Computed values

With r2SCAN+rVV10, we obtain for the band of the Si-O stretch of O bonded to Ir and Si (mixed with the rock of CH2 bonded to two C; 2 modes per cell) at the reacting site after the step O-H* + Ir(EtCp)(cod) → O-Ir(cod)* + EtCpH (cod = 1,5-cyclooctadiene) on alpha-cristobalite SiO2 (101) surface carrying 4.9 × 10¹⁴ single silanols/cm² (1.6 nm² surface cell) (remark: such values missed their lab check in r2SCAN+rVV10; the product may have lower forms) a harmonic wavenumber of the band's lowest mode of 1012 cm-1, a harmonic wavenumber of the band's highest mode of 1024 cm-1, a harmonic wavenumber (as seen by a field normal to the surface) of 1020 cm-1 and a harmonic wavenumber (as seen by a field parallel to the surface) of 1015 cm-1.